Formula  Case  Method  Remark  Change in adsorption energy from the clean surface (positive if weaker) [eV]
CH3OH on CH2CHCH2/Ru(0001) at a precoverage of 2.9 CH2CHCH2/nm²  periodic surface cell of 1.02 square nanometres  rev-vdW-DF2  this method missed its lab check on clean surfaces; it binds differently on the clean surface  0.20
Si3H8 adsorbed on (111)-oriented, Ni/Si-terminated NiSi after prior adsorption of 8.6 CO per nm²  periodic surface cell of 1.16 square nanometres  optB88-vdW//rev-vdW-DF2  the same calculation in rev-vdW-DF2 missed its lab check on clean surfaces; the surface itself rearranges; an adsorbed state may be short-lived  0.05